r²SCAN shifted to the HSE06 gap predicts that orthorhombic ordered Ba$_{0.5}$Sr$_{1.5}$Pb (space group Pmc2$_1$, No. 26) has a refractive index n along [100] at λ = 589 nm of 3.18, a RI at 589 nm (along b) of 3.71 and a refractive index along the c axis at 589 nm of 3.18.